We ran HSE06@PBE on Ge3Si3N8 [Pm] (+1.5% uniaxial strain along [100], other dimensions held) and found that its theoretical bandgap is 4.69 eV.
We ran PBEsol+D3(BJ) on a 2D sheet of BiSbS3 (isotropic in-plane strain of +1.5%) and found that its theoretical bandgap is 0.68 eV.